Simulation summary

alpha-As2Te3 (C2/m), Ir on As's site, on the 4i site with 6 Te neighbours at a mean 2.87 Å; r²SCAN+rVV10; shortest Ir–Te bond length, q = 0: 2.62 Å; off-centre displacement of the Ir atom at charge 0: 0.17 Å